Calculated properties

r²SCAN+rVV10 predicts that a surface O atom (bonded to 2 Al, and to Zn of the adsorbate; 0.1 Å above the adsorbate-free surface's top heavy atom; one of 2 alike) beside reacted ZnEt2 (split into C2H5Zn (on O) and C2H5 (on Al)) on pristine am-Al₂O₃ surface (surface coverage 0.90 nm⁻²) (remark: one small patch, and a learned potential made the glass; other products may be lower) has a shortest O–Al bond length of 1.78 Å, a longest O–Al bond length of 1.82 Å and a length of the O-Zn bond to the adsorbed species of 1.97 Å.